First-principles data

According to HSE06+SOC, In0.875Al0.125P0.3125Sb0.6875/Cd0.1875Zn0.8125Te on CdSe0.5Te0.5(110) (remark: the hole barrier from the first layer into the second missed its lab check) has a computed bandgap of the first layer of 0.359 eV.

At the HSE06+SOC level, GaSb0.375P0.625/Sn0.03125Ge0.96875 on Ge(110) (remark: the hole barrier from the first layer into the second missed its lab check) shows a computed bandgap of the first layer of 1.361 eV.